{"formula": "rhombohedral ordered Ge0.5Sn0.5BrI", "sg": "#160", "xc": "rev-vdW-DF2", "mass density [g/cm³]": 4.818, "average nearest-neighbor distance ⟨d_NN⟩ [Å]": 2.993, "length of lattice vector a [Å]": 4.253, "lattice constant c [Å]": 39.93, "average nearest-neighbor distance at the 6-coordinate Ge site [Å]": 2.951}